Task: estimate the r2SCAN+rVV10 result for cubic Cs2 Gd1 I6 Na1 (space group Fm-3m, cubic).
Answer: average QTAIM atomic volume of Cs 44.8 Å^3, average QTAIM atomic volume of Na 9.3 Å^3, average QTAIM atomic volume of Gd 17.8 Å^3 and average QTAIM atomic volume of I 54.9 Å^3